We ran RPBE on interstitial N at the (114)[1-10] symmetric tilt grain boundary in C11b WSi2 (one solute atom per 0.82 nm²) (remark: not checked against measurements) and found that its lowest segregation energy relative to an interstitial site in bulk WSi<sub>2</sub> (negative = favored) is -2.17 eV.